Relaxed structures from a DFT study of Mg on Si's site next to P on Si's site in SiC (P63mc); 4H polytype

They can include metastable forms, forms that only their symmetry keeps from distorting, and reference structures, such as a clean host or a free molecule. Many lattices were held, and may come from another functional. Learned potentials proposed many of the starting structures, and made any amorphous part.

A supercell with the defect (48 C, 1 Mg, 1 P and 46 Si atoms, charge +1, net moment 2 μB), relaxed in r2SCAN:
96
Lattice="9.2337 5.3311 0 -9.2337 5.3311 0 0 5.3311 10.0772" pbc="T T T"
Si -0.013 0.01 0.003
Si -1.553 2.656 0.015
Si -6.165 5.326 0.012
Si -3.057 5.306 0.009
Si 0.007 5.342 0.004
Si 6.153 5.352 0.01
Si -1.503 7.994 0.005
Si 1.536 8.005 0.007
C 1.533 2.67 1.819
C -1.544 2.664 1.896
C -6.161 5.328 1.891
C -3.072 5.326 1.897
C -0.001 5.331 1.888
C 3.075 5.334 1.888
C 6.155 5.337 1.895
C -1.529 7.995 1.891
C 1.54 7.998 1.892
C 4.615 7.998 1.887
C -0.001 10.662 1.885
C -4.601 7.993 2.091
Si -0.013 1.769 2.51
Si -4.614 4.439 2.525
Si -1.536 4.441 2.528
Si 1.54 4.456 2.511
Si 4.618 4.462 2.532
Si -6.158 7.096 2.515
Si -3.053 7.097 2.542
Si 0.005 7.108 2.524
Si 3.079 7.112 2.522
Si 6.15 7.112 2.53
Si -1.54 9.771 2.521
Si 1.535 9.77 2.524
C -1.536 4.44 4.416
C 1.537 4.435 4.401
C -6.168 7.108 4.415
C -3.063 7.104 4.437
C 0.002 7.103 4.411
C 3.08 7.11 4.416
C 6.155 7.112 4.421
C -4.616 9.784 4.433
C -1.534 9.772 4.412
C 1.538 9.771 4.411
C 4.617 9.773 4.419
C 0.008 12.438 4.4
Si -3.075 5.329 5.04
Si -0.001 5.33 5.035
Si 3.071 5.335 5.032
Si -7.699 7.998 5.036
Si -4.615 7.999 5.031
Si -1.53 7.997 5.043
Si 1.535 7.995 5.025
Si 7.7 7.995 5.03
Si -3.07 10.666 5.036
Si 0.004 10.66 5.035
Si 3.074 10.66 5.037
Si 4.615 7.999 5.052
C 0 5.332 6.929
C -4.62 7.995 6.925
C -1.537 7.998 6.931
C 1.526 7.993 6.903
C -6.17 10.662 6.92
C -3.068 10.656 6.917
C 0.003 10.659 6.93
C 3.074 10.666 6.921
C 6.153 10.668 6.919
C -1.527 13.32 6.914
C 1.537 13.329 6.919
C 4.607 8.002 6.965
Si 1.533 6.235 7.537
Si -6.16 8.885 7.549
Si 0.001 8.881 7.544
Si 6.181 8.893 7.542
Si -4.613 11.526 7.539
Si -1.543 6.221 7.552
Si -3.079 8.881 7.552
Si 3.032 8.895 7.559
Si -1.536 11.548 7.55
Si 4.611 11.548 7.551
Si 1.538 11.557 7.556
Si 0.003 14.219 7.552
C -1.537 6.232 9.449
C -6.168 8.884 9.446
C 2.855 8.945 9.413
C 6.355 8.986 9.388
C -4.605 11.332 9.386
C -1.532 11.542 9.449
C 4.599 11.536 9.449
C 0.031 14.239 9.447
C 1.532 6.294 9.466
C -3.068 8.86 9.45
C 0.006 8.853 9.474
C 1.523 11.582 9.452
Mg 4.596 8.013 10.026
P 1.52 8.031 10.055
Si 3.036 10.67 10.073
Si 4.611 13.323 10.075

A supercell with the defect (48 C, 1 Mg, 1 P and 46 Si atoms, charge +1, net moment 2 μB), relaxed in HSE06:
96
Lattice="9.2337 5.3311 0 -9.2337 5.3311 0 0 5.3311 10.0772" pbc="T T T"
Si -0.013 0.01 0.003
Si -1.554 2.654 0.014
Si -6.169 5.325 0.013
Si -3.052 5.302 0.01
Si 0.008 5.34 0.003
Si 6.153 5.357 0.011
Si -1.496 7.991 0.006
Si 1.537 8.006 0.005
C 1.532 2.67 1.815
C -1.543 2.664 1.896
C -6.161 5.328 1.891
C -3.072 5.325 1.897
C 0 5.33 1.888
C 3.075 5.334 1.887
C 6.156 5.338 1.896
C -1.528 7.995 1.891
C 1.54 7.998 1.892
C 4.615 7.998 1.888
C -0.001 10.661 1.885
C -4.6 7.992 2.099
Si -0.013 1.769 2.51
Si -4.614 4.439 2.525
Si -1.535 4.439 2.528
Si 1.539 4.456 2.511
Si 4.618 4.468 2.535
Si -6.164 7.093 2.517
Si -3.046 7.094 2.545
Si 0.006 7.107 2.524
Si 3.079 7.113 2.523
Si 6.15 7.113 2.531
Si -1.539 9.771 2.522
Si 1.534 9.769 2.524
C -1.536 4.439 4.417
C 1.537 4.434 4.401
C -6.168 7.108 4.413
C -3.062 7.103 4.437
C 0.002 7.103 4.411
C 3.08 7.109 4.417
C 6.155 7.112 4.422
C -4.616 9.783 4.432
C -1.534 9.771 4.412
C 1.538 9.771 4.411
C 4.617 9.774 4.419
C 0.009 12.438 4.4
Si -3.075 5.329 5.04
Si 0 5.33 5.035
Si 3.071 5.334 5.032
Si -7.699 7.998 5.038
Si -4.615 7.997 5.031
Si -1.53 7.997 5.043
Si 1.535 7.995 5.024
Si 7.701 7.995 5.03
Si -3.069 10.665 5.036
Si 0.004 10.66 5.035
Si 3.074 10.66 5.037
Si 4.614 7.999 5.052
C 0 5.332 6.93
C -4.62 7.995 6.925
C -1.537 7.998 6.931
C 1.525 7.993 6.903
C -6.17 10.662 6.921
C -3.068 10.656 6.917
C 0.002 10.659 6.93
C 3.073 10.667 6.921
C 6.153 10.667 6.92
C -1.526 13.32 6.914
C 1.538 13.329 6.92
C 4.606 8.002 6.967
Si 1.533 6.235 7.538
Si -6.16 8.885 7.549
Si 0 8.881 7.545
Si 6.18 8.893 7.536
Si -4.613 11.527 7.534
Si -1.544 6.221 7.552
Si -3.079 8.881 7.552
Si 3.03 8.897 7.557
Si -1.536 11.549 7.55
Si 4.611 11.548 7.551
Si 1.537 11.558 7.556
Si 0.004 14.219 7.552
C -1.538 6.23 9.449
C -6.167 8.887 9.446
C 2.848 8.949 9.412
C 6.36 8.987 9.387
C -4.603 11.327 9.386
C -1.531 11.541 9.449
C 4.597 11.536 9.45
C 0.032 14.24 9.447
C 1.532 6.297 9.467
C -3.067 8.86 9.45
C 0.005 8.852 9.475
C 1.522 11.584 9.452
Mg 4.588 8.019 10.021
P 1.515 8.031 10.054
Si 3.034 10.673 10.072
Si 4.611 13.324 10.074

A supercell with the defect (48 C, 1 Mg, 1 P and 46 Si atoms, charge +1, net moment 2 μB), relaxed in PBEsol:
96
Lattice="9.2337 5.3311 0 -9.2337 5.3311 0 0 5.3311 10.0772" pbc="T T T"
Si -0.013 0.01 0.003
Si -1.554 2.658 0.016
Si -6.165 5.328 0.01
Si -3.061 5.31 0.009
Si 0.007 5.34 0.004
Si 6.154 5.35 0.008
Si -1.507 7.995 0.004
Si 1.534 8.003 0.008
C 1.533 2.669 1.816
C -1.544 2.665 1.897
C -6.161 5.327 1.891
C -3.073 5.326 1.897
C -0.001 5.33 1.888
C 3.076 5.333 1.888
C 6.156 5.338 1.896
C -1.529 7.995 1.891
C 1.539 7.997 1.893
C 4.614 7.998 1.887
C -0.001 10.661 1.885
C -4.601 7.993 2.093
Si -0.011 1.77 2.51
Si -4.615 4.44 2.524
Si -1.537 4.441 2.528
Si 1.54 4.455 2.51
Si 4.618 4.459 2.532
Si -6.157 7.098 2.514
Si -3.056 7.099 2.543
Si 0.004 7.107 2.524
Si 3.079 7.112 2.522
Si 6.15 7.112 2.53
Si -1.54 9.772 2.521
Si 1.535 9.77 2.523
C -1.536 4.44 4.417
C 1.537 4.434 4.4
C -6.169 7.108 4.415
C -3.061 7.104 4.44
C 0.002 7.103 4.411
C 3.08 7.11 4.415
C 6.155 7.113 4.42
C -4.616 9.786 4.434
C -1.534 9.772 4.412
C 1.538 9.771 4.411
C 4.617 9.773 4.418
C 0.008 12.437 4.399
Si -3.075 5.328 5.04
Si -0.001 5.33 5.036
Si 3.07 5.336 5.031
Si -7.7 7.998 5.037
Si -4.615 7.999 5.026
Si -1.529 7.997 5.044
Si 1.536 7.995 5.024
Si 7.7 7.995 5.029
Si -3.07 10.667 5.034
Si 0.004 10.66 5.035
Si 3.074 10.66 5.036
Si 4.615 7.999 5.052
C -0.001 5.332 6.93
C -4.621 7.996 6.923
C -1.537 7.999 6.933
C 1.527 7.993 6.903
C -6.172 10.662 6.919
C -3.068 10.657 6.916
C 0.003 10.659 6.93
C 3.075 10.665 6.921
C 6.152 10.669 6.918
C -1.527 13.319 6.912
C 1.537 13.328 6.92
C 4.607 8.002 6.962
Si 1.532 6.234 7.539
Si -6.16 8.886 7.549
Si 0.003 8.881 7.547
Si 6.181 8.894 7.546
Si -4.614 11.526 7.543
Si -1.544 6.22 7.554
Si -3.08 8.883 7.553
Si 3.035 8.894 7.558
Si -1.536 11.548 7.551
Si 4.612 11.549 7.551
Si 1.539 11.556 7.556
Si 0.001 14.218 7.553
C -1.536 6.235 9.449
C -6.17 8.883 9.445
C -3.068 8.861 9.45
C 2.856 8.944 9.413
C 6.353 8.987 9.387
C -4.607 11.335 9.385
C -1.532 11.541 9.448
C 4.6 11.538 9.448
C 0.031 14.239 9.447
C 1.531 6.295 9.467
C 0.008 8.851 9.475
C 1.525 11.58 9.451
Mg 4.604 8.012 10.035
P 1.52 8.028 10.056
Si 3.04 10.67 10.074
Si 4.61 13.325 10.075

A supercell with the defect (48 C, 1 Mg, 1 P and 46 Si atoms, charge +1, net moment 2 μB), relaxed in RPBE:
96
Lattice="9.2337 5.3311 0 -9.2337 5.3311 0 0 5.3311 10.0772" pbc="T T T"
Si -0.013 0.01 0.002
Si -1.554 2.657 0.016
Si -6.165 5.327 0.01
Si -3.06 5.309 0.009
Si 0.006 5.341 0.004
Si 6.153 5.351 0.008
Si -1.506 7.994 0.004
Si 1.535 8.004 0.008
C 1.533 2.669 1.82
C -1.544 2.665 1.897
C -6.161 5.328 1.891
C -3.073 5.326 1.897
C -0.001 5.33 1.888
C 3.076 5.333 1.888
C 6.156 5.337 1.896
C -1.53 7.995 1.891
C 1.54 7.997 1.893
C 4.615 7.998 1.887
C -0.001 10.661 1.885
C -4.601 7.993 2.093
Si -0.012 1.769 2.51
Si -4.615 4.439 2.524
Si -1.536 4.441 2.528
Si 1.54 4.455 2.511
Si 4.618 4.46 2.532
Si -6.157 7.097 2.515
Si -3.055 7.098 2.543
Si 0.004 7.107 2.524
Si 3.079 7.112 2.523
Si 6.15 7.112 2.53
Si -1.54 9.772 2.521
Si 1.535 9.77 2.524
C -1.536 4.44 4.416
C 1.537 4.434 4.401
C -6.169 7.108 4.415
C -3.061 7.104 4.439
C 0.002 7.103 4.411
C 3.08 7.11 4.416
C 6.154 7.113 4.42
C -4.616 9.786 4.434
C -1.534 9.772 4.412
C 1.538 9.771 4.411
C 4.617 9.773 4.418
C 0.008 12.438 4.399
Si -3.075 5.328 5.039
Si -0.001 5.33 5.035
Si 3.07 5.336 5.031
Si -7.7 7.998 5.037
Si -4.615 7.999 5.027
Si -1.529 7.997 5.043
Si 1.536 7.995 5.024
Si 7.7 7.995 5.029
Si -3.07 10.667 5.034
Si 0.004 10.66 5.035
Si 3.074 10.66 5.036
Si 4.615 7.999 5.053
C -0.001 5.332 6.929
C -4.62 7.996 6.924
C -1.537 7.998 6.932
C 1.527 7.993 6.903
C -6.172 10.662 6.919
C -3.068 10.657 6.917
C 0.003 10.659 6.93
C 3.075 10.666 6.921
C 6.152 10.668 6.918
C -1.527 13.319 6.913
C 1.537 13.328 6.92
C 4.607 8.002 6.964
Si 1.532 6.234 7.538
Si -6.16 8.885 7.549
Si 0.002 8.881 7.546
Si 6.181 8.893 7.544
Si -4.614 11.527 7.541
Si -1.544 6.22 7.553
Si -3.08 8.882 7.552
Si 3.035 8.894 7.558
Si -1.536 11.548 7.551
Si 4.612 11.549 7.551
Si 1.539 11.556 7.556
Si 0.001 14.218 7.553
C -1.536 6.234 9.449
C -6.169 8.883 9.445
C -3.069 8.861 9.449
C 2.86 8.945 9.412
C 6.353 8.987 9.387
C -4.607 11.335 9.386
C -1.533 11.542 9.448
C 4.599 11.537 9.448
C 0.031 14.239 9.446
C 1.532 6.292 9.466
C 0.006 8.853 9.474
C 1.524 11.58 9.451
Mg 4.604 8.012 10.035
P 1.52 8.029 10.056
Si 3.039 10.67 10.073
Si 4.61 13.324 10.074
